First-principles data

Calculations on TiWSiGe3 in C2, #5 with PET-MAD-S 1.6 (machine-learned potential) yield a formation enthalpy of -0.19 eV per atom.